Simulation summary

When Ta2SiGe [Pmmm] is calculated with DFT (PBEsol) (remark: doubtful: it includes the strain energy of another functional's geometry), the formation energy per atom is -0.19 eV per atom.